| formula | case | theory | remark | result |
|---|---|---|---|---|
| MoO$_2$Br$_2$(ads) → MoO$_2$Br(ads) + Br(ads) on Mo(321) at a H precoverage of 10.8 nm⁻² | surface cell area 1.11 nm² | harmonic transition-state theory on rev-vdW-DF2 | this method missed its lab check on clean surfaces' barriers; the layer rearranges into a higher form than its reference, and a lower one may exist; may be too fast, as any rise to the separated fragments isn't counted | log10 of the reactive uptake coefficient at 300 °C, excluding site blocking by the layer 0.0 |
| cubic yttrium oxide | $\mathrm{Ca_{Y}}$ center, charge 0, spin 1/2, on the Y site with 6 O at a mean 2.28 Å, about C1 symmetry, nucleus: O with 4 Y at 2.22 to 2.37 Å, 2.99 Å from the atom with the most spin | r2SCAN on HSE06 geometries | a lower, rearranged state exists; in a test radical the isotropic part was over 25% off the all-electron value | ¹⁷O hyperfine coupling (A$_{xx}$ + A$_{yy}$ + A$_{zz}$)/3 -9.14 MHz; axial component of the ¹⁷O hyperfine tensor, (A∥ − A$_{iso}$)/2 -9.63 MHz |
| t-Hf$_{0.5}$Zr$_{0.5}$O$_2$ (101) slab in vacuum (P42/nmc, 6 cation layers) | indexed on a 3.6 × 3.6 × 5.2 Å cell, Hf and Zr in alternate planes, 1×2 cell, bare, doped with 1 Si for Hf per 90 Å² cell, dopants in the second cation layer at the face with the lower vacuum level before doping | one-shot HSE06 on r2SCAN+rVV10 orbitals and geometries | not checked against measurements; the k-mesh can miss a band edge | ionization energy of the face with the higher pre-doping vacuum level 7.92 eV; IP (face with the lower vacuum level prior to doping) 7.69 eV; electron affinity at the face with the higher vacuum level before doping 2.22 eV; EA of the face with the lower vacuum level before doping 1.99 eV; calculated E$_{gap}$ (counting any surface states) 5.70 eV |
| the reaction chd* → cyclo[CH2CHCHCHCHCH]* + H* on Ir(111) precovered with 2.5 Me-amd per nm² | 1.61 nm² cell, Me-amd: N,N'-dimethylacetamidinate, chd: 1,3-cyclohexadiene | harmonic transition-state theory on optB88-vdW//rev-vdW-DF2 | the same calculation in rev-vdW-DF2 missed its lab check on clean surfaces' barriers; may be too fast, as any rise to the separated fragments isn't counted | log10(k$_1$/s⁻¹), forward step, T = 200 °C 4.9; log10(k$_1$/s⁻¹), forward step, T = 300 °C 6.3; log10(k$_1$/s⁻¹), forward step, T = 400 °C 7.3 |